First-principles data

Task: estimate the r²SCAN result for an H on metal at an O vacancy holding two H (charge 0) in amorphous indium-gallium oxide (1:2 In:Ga) (remark: such values missed their lab check, which had only other elements; a learned potential made the glass; some sites include a lasting rearrangement of the glass).
Answer: avg. absolute ²H QCC (C_Q, 4 sites) 0.069 MHz, ²H quadrupole coupling e²qQ/h (C_Q), smallest magnitude among 4 sites 0.028 MHz, ²H C_Q magnitude (max. of 4 sites) 0.097 MHz and 1σ dispersion in the magnitude of C_Q (e²qQ/h) for ²H over 4 sites 0.030 MHz

Task: estimate the HSE06 on r2SCAN geometries result for a hydroxyl's H at interstitial H (charge +1) in amorphous mixed oxide of indium, gallium and zinc in the atomic proportions 1:1:2 (remark: such values missed their lab check, which had only other elements; a learned potential made the glass; some sites include a lasting rearrangement of the glass).
Answer: avg. absolute ²H QCC (C_Q, 23 sites) 0.246 MHz, ²H quadrupole coupling e²qQ/h (C_Q), smallest magnitude among 23 sites 0.155 MHz, ²H C_Q magnitude (max. of 23 sites) 0.309 MHz, 1σ dispersion in the magnitude of C_Q (e²qQ/h) for ²H over 23 sites 0.046 MHz, mean abs(C_Q) for ²H over the 4 sites whose O is coordinated to 1 Ga + 1 Zn 0.244 MHz and mean abs(C_Q) for ²H over the 5 sites whose O is coordinated to 2 In + 1 Zn 0.247 MHz

Task: estimate the r²SCAN result for an H on metal at interstitial H (charge -1) in amorphous Ga2O3 (remark: such values missed their lab check, which had only other elements; a learned potential made the glass; some sites aren't minima in HSE06; some sites include a lasting rearrangement of the glass; most sites probably have a lower form).
Answer: avg. absolute ²H QCC (C_Q, 16 sites) 0.077 MHz, ²H quadrupole coupling e²qQ/h (C_Q), smallest magnitude among 16 sites 0.043 MHz, ²H C_Q magnitude (max. of 16 sites) 0.105 MHz, 1σ dispersion in the magnitude of C_Q (e²qQ/h) for ²H over 16 sites 0.016 MHz, size of the quadrupole coupling C_Q of ²H (mean over the 9 sites where it's bonded to 1 Ga) 0.078 MHz and size of the quadrupole coupling C_Q of ²H (mean over the 7 sites where it's bonded to 2 Ga) 0.075 MHz

Q: What does HSE06 on r2SCAN geometries give for an H on metal at an O vacancy holding one H (charge -1; with two electrons trapped on metals) in amorphous gallium-zinc oxide (1:2 Ga:Zn) (remark: such values missed their lab check, which had only other elements; a learned potential made the glass; some sites may ionize in a larger cell; some sites include a lasting rearrangement of the glass; most sites are probably less stable than at charge +1)?
A: The avg. absolute ²H QCC (C_Q, 5 sites) is 0.072 MHz, the ²H quadrupole coupling e²qQ/h (C_Q), smallest magnitude among 5 sites is 0.052 MHz, the ²H C_Q magnitude (max. of 5 sites) is 0.092 MHz and the 1σ dispersion in the magnitude of C_Q (e²qQ/h) for ²H over 5 sites is 0.019 MHz.